Computed values

* monoclinic ZnGaInO4 (space group P2/m, no. 10), vacancy–W complex (V_In–W_In), Ga and Zn ordered in rows, charge +1, spin 1/2, on the In site with 6 O at a mean 2.19 Å and the In site with 6 O at a mean 2.19 Å, about C1 symmetry, nucleus: In with 6 O at 2.09 to 2.28 Å, 2.23 Å from the atom with the most spin: r2SCAN on HSE06 geometries (remark: the isotropic part lacks core polarization) ¹¹⁵In isotropic hyperfine constant -78.0 MHz, axial component of the ¹¹⁵In hyperfine tensor, (A∥ − a_iso)/2 -2.41 MHz
* c-In2O3, In vacancy, charge +2, spin 3/2, on the In site with 6 O at a mean 2.19 Å, about C2 symmetry, nucleus: In with 6 O at 2.10 to 2.27 Å, 2.27 Å from the atom with the most spin, mean of 2 alike: HSE06 hybrid DFT (remark: a lower, rearranged state exists; the state is in doubt; the ground state is unsure; the isotropic part lacks core polarization) ¹¹⁵In isotropic hyperfine constant -30.0 MHz, axial component of the ¹¹⁵In hyperfine tensor, (A∥ − a_iso)/2 -0.44 MHz